{"formula": "nickel monosilicide", "sg": "Pnma, #62", "case": "unsupported (100) film with a thickness of 1.28 nm, made, 20 atomic layers, Si termination top and bottom, bulk-truncated d12(Si–Ni) = 0.87 Å, ordered H adatoms (5.4 nm⁻²) on the top face only", "xc": "DFT-r2SCAN", "height of H above the film's highest atom [Å]": -0.26, "shortest distance from adsorbed H to Ni [Å]": 1.66}